| Formula | Space group | Case | Theory | Remark | Result |
|---|---|---|---|---|---|
| YMgAg | P-62m | r2SCAN structure | PBEsol + Boltzmann transport with a constant relaxation time | the same calculation in r2SCAN missed its lab check on Hall coefficients for a constant mean free path; so anisotropic that a polycrystal's value can lie far from the mean | ordinary weak-field Hall coefficient at 295 K (negative if electron-like) (field along a) 4.18 ×10⁻¹⁰ m³/C; ordinary weak-field Hall coefficient at 295 K (negative if electron-like) (field along c) 11.1 ×10⁻¹⁰ m³/C; ordinary weak-field Hall coefficient at 295 K (negative if electron-like) (averaged over directions) 6.50 ×10⁻¹⁰ m³/C |
| a-InGaZnO (In:Ga:Zn = 2:2:1) | - | O atom (bonded to 2 In and 1 Ga; to 3 In and 1 Ga without the defect; 3.65 Å from the defect) at interstitial H (charge -1; as a hydroxyl; nearest metals Ga at 2.4 Å, In at 2.6 Å, In at 2.6 Å, In at 2.6 Å and In at 2.9 Å) | LAK on r2SCAN geometries | such values missed their lab check; a learned potential made the glass; it may ionize in a larger cell; metals trap two of the electrons, and in HSE06 such forms are almost never as stable as charge +1 | quadrupole coupling C_Q of ¹⁷O 3.31 MHz |
| clean beta-phase Mo2N(001) substrate after HBr adsorption | - | adsorbed as the whole molecule, 0.69 per square nanometre | RPBE | the surface is metastable, as it has a lower form; at best metastable, as a reacted form is lower in r2SCAN+rVV10 | shortest bond from adsorbate Br to surface Mo 2.93 Å |
| bare C54-TiSi2(001) versus amorphous SiO2 with 4.1 OH per nm² | - | initial uptake of MoCl5 after the inhibitor aniline (100 Pa; a layer with a one-molecule gap in each cell wherever it stays), precursor at 10 Pa | transition-state theory on r2SCAN+rVV10 (no better than guessing on published processes) | this method missed its lab check on sticking probabilities; first steps on ideal surfaces, not a film's selectivity; one patch of a glass that a learned potential made; the limits are for a further step that takes 1 s or no time; the slab has a lower form; this approach missed its lab check on selectivity; uptake on SiO2 may be too low; uptake on TiSi2(001) is rough | lower limit of log10 of the uptake rate on TiSi2(001) over that on SiO2 (550 °C) -0.4; upper limit of log10 of the uptake rate on TiSi2(001) over that on SiO2 (550 °C) 2.2 |
| the gas-phase reaction WCl5 + Si(CH3)(OSiH3)3 → W(CH3)Cl4 + SiCl(OSiH3)3 | - | second reactant: a molecular model of a methyl; surface modeled: a low-k organosilicate | ωB97M-V//ωB97X-D3(BJ) | not checked against measurements; strong spin-orbit coupling is left out | activation enthalpy at 298 K (from separated reactants, doublet path) 136.4 kJ/mol |
| gas-phase dissociative ionization e⁻ + CuH(hfac) → CuH⁺ + hfac + 2 e⁻ | - | hfac: hexafluoroacetylacetonato | r2SCAN-D4//ωB97X-D3(BJ) | not checked against measurements | thermochemical threshold energy at 0 K 12.58 eV |
| the reaction CH2N(C)CHC* → CH2NC* + CHC* on Ni-terminated δ-Ni2Si(100) (axes b < a < c) | - | - | RPBE//rev-vdW-DF2 | - | activation barrier from the adsorbed reactant 0.85 eV |
| reaction P2* → 2 P* on Si-terminated C54-TiSi2(111) | - | - | r2SCAN+rVV10//rev-vdW-DF2 | the same calculation in rev-vdW-DF2 missed its lab check | activation barrier from the adsorbed reactant 0.37 eV |
| MoHCp2 adsorbed on Si-terminated hexagonal MoSi2(10-11) | - | - | rev-vdW-DF2 | the surface itself rearranges | shortest bond from adsorbate Mo to surface Si 2.60 Å; shortest bond from adsorbate Mo to surface Mo 3.32 Å; shortest bond from adsorbate C to surface Mo 2.24 Å; shortest bond from adsorbate C to surface Si 1.92 Å; shortest bond from adsorbate H to surface Si 1.65 Å; longest C-C bond length within the adsorbate 1.52 Å |
| O vacancy with added 2 F near the interface of amorphous SiO2 on amorphous InGaZnO4 (model 2) | - | 1.8 Å deep in a-SiO2, measured from interface 2 | HSE | one site in one model; shallow levels aren't counted | stable charge across the gap of amorphous InGaZnO4 0.00 e |
| SiO2 on (11-20) 4H-SiC | - | O atom (bonded to 1 C at 1.20 Å; bonded to the added C; 1.8 Å into the amorphous SiO2 from the interface) at interstitial C (charge 0; 0.8 Å into the amorphous SiO2 from the interface) in a stack | HSE | one small model of the interface; atoms move off their sites | intrinsic-atomic-orbital (IAO) charge of O (ground state) -0.39 e |
| clean Si-Co-Si trilayer-terminated CoSi2(111) | - | N atom (bonded to H, and to 3 Si of the surface) of intact adsorbed NH, θ = 0.91 nm⁻² | r2SCAN+rVV10 | a bond of the surface opens | bond length N-H 1.02 Å; shortest bond length N-Si (to the surface) 1.95 Å; longest bond length N-Si (to the surface) 1.99 Å; height above the adsorbate-free surface's top heavy atom 0.7 Å |
| P substituting for one Ta atom at a depth of 3.3 Å in Si-terminated TaSi2(10-12) | - | off-site relaxation of P | rev-vdW-DF2 | metastable, as a structure with a displaced host atom lies lower | height of P above the clean surface's top atoms -3.18 Å; displacement of P from the lattice site 0.92 Å; distance from P to the nearest Si 2.33 Å; distance from P to the nearest Ta 2.67 Å; Bader charge of P -1.15 e; largest displacement of a host atom 0.48 Å |
| amorphous In-Ga-Zn oxide (In:Ga:Zn = 10:1:1) | - | O atom (bonded to 4 In; 2.78 Å from the defect) at interstitial H (charge -1; as H on metal; nearest metals In at 1.8 Å, In at 2.1 Å, In at 2.9 Å, In at 2.9 Å and In at 3.2 Å) | HSE06 on r2SCAN geometries | such values missed their lab check; a learned potential made the glass; usually not the lowest form at this charge | quadrupole coupling C_Q of ¹⁷O -1.91 MHz |
| Si(111) with top-site H termination (one H per top Si atom) and 5.2 F per nm² substituted for H | - | in-plane supercell area: 1.15 nm2 | RPBE//r2SCAN+rVV10 | r2SCAN+rVV10 missed its lab check on level shifts | shift of the vacuum level from the unmodified surface (against the potential deep in the slab) 1.18 eV |
| Si0.5Ge0.5(100)-(2×1), with one Cl on each dimer atom | - | etch step (*Ge)2(*SiCl)GeCl + Cl2(g) → (*Ge)2GeCl2 + *SiCl2 (Cl2 breaking the Ge-Si dimer bond), at the Ge that starts bonded to Cl at 2.16, Ge at 2.44, Ge at 2.45 and Si at 2.47 Å, whose 2.47 Å bond breaks, 1.22 nm² cell | r2SCAN+rVV10 | a state is metallic, and so sensitive to the k-mesh; one random arrangement of the alloy | Ge-Cl distance at the transition state (a bond that the reaction forms) 3.48 Å; Si-Cl distance at the transition state (a bond that the reaction forms) 2.60 Å; Cl-Cl distance at the transition state (a bond that the reaction breaks) 2.33 Å; Ge-Si distance at the transition state (a bond that the reaction breaks) 2.57 Å; lower bound on the transition state's imaginary frequency 217 cm-1 |
| atomic O adsorbed on Mo(110) precovered with 1.7 PhEt per nm² | - | 1.75 nm² cell, PhEt: ethylbenzene | rev-vdW-DF2 | this method missed its lab check on clean surfaces; the search may have missed a lower arrangement of the layer; the clean surface's cell may differ in width | change in adsorption energy from the clean surface (positive if weaker) -0.05 eV |
| clean W(110) | - | MoCl5 adsorbed on a full inhibitor layer of N,N-dimethylaniline (bound by PhNMe2 → C8H10N* + ½ H2; 2.0 per nm²), less one molecule per cell,, 1.48 nm² periodic slab model | r2SCAN+rVV10 | not checked against measurements | molecular adsorption energy (negative if bound) -6.84 eV |
| diamond (carbon) | - | N on a lattice site (N_C), charge 0, spin 1/2, about C3v symmetry, nucleus: C with 4 C at 1.54 to 1.55 Å, 2.52 Å from the atom with the most spin, mean of 6 alike | DD-PBE0 on HSE06 geometries | - | isotropic ¹³C hyperfine coupling a 9.16 MHz; axial ¹³C hyperfine coupling b (A∥ = a + 2b) 1.14 MHz; net spin on the atom (in its Voronoi cell) 0.009 electrons |
| gaseous Zn(iPr)2 | - | name: diisopropylzinc | ωB97X-D3(BJ) | - | zero-point energy 5.071 eV |
| polar orthorhombic Hf0.5Zr0.5O2 (space group Pca2_1) with 3.12% of the cations replaced by Ga and 3.12% by Ta | - | unstressed, one Hf15Zr15GaTaO64 SQS, uniform polarization inversion, SA-type oxygen displacement across the cation planes, Pbcm structure on the path | HSE06 on r2SCAN+rVV10 geometries | not checked against measurements | switching barrier 178.1 meV per formula unit |
| amorphous InGaZnO4 | - | O atom (bonded to 2 In and 1 Ga; 2.96 Å from the defect) at an O vacancy holding one H (charge -1; as H on metal; the missing O was bonded to 2 In, 1 Ga and 1 Zn; nearest metals In at 1.6 Å, In at 2.0 Å, Zn at 2.2 Å, Ga at 3.3 Å and Ga at 3.4 Å) | r²SCAN | not checked against measurements; a learned potential made the glass; metals trap two of the electrons, and in HSE06 such forms are almost never as stable as charge +1; without the cell's charged background, about 0.2 eV higher per unit of positive charge; with the core hole its sign may differ | initial-state O 1s binding-energy shift (relative to its element's mean in the defect-free film) -0.05 eV; initial-state O 1s binding-energy shift (relative to the same atom without the defect) 0.05 eV |
| surface obtained from the bare (111) face of bixbyite-structured In2O3 by exchanging 3.4 O per nm² for 2 Cl apiece | - | reaction O(surface) + 2 HCl(g) → 2 Cl(surface) + H2O(g), in-plane supercell area: 1.78 nm2 | HSE06//r2SCAN+rVV10 | not checked against measurements; a rebuilt layer, which a real surface needn't reach | mean reaction energy (from zero up to this coverage) -2.01 eV; mean reaction energy (from 1.7 per nm² up to this coverage) -1.24 eV |
| gaseous GeCl2(OMe) | - | name: dichloro(methoxo)germanium | ωB97X-D3(BJ) | - | Hirshfeld charge on the Ge atom 0.42 e; least positive Hirshfeld charge on one Cl atom -0.15 e; most positive Hirshfeld charge on one Cl atom -0.14 e; Hirshfeld charge on the methoxo ligand -0.14 e; Hirshfeld spin population on the Ge atom 0.58; Hirshfeld spin population on each Cl atom 0.14 |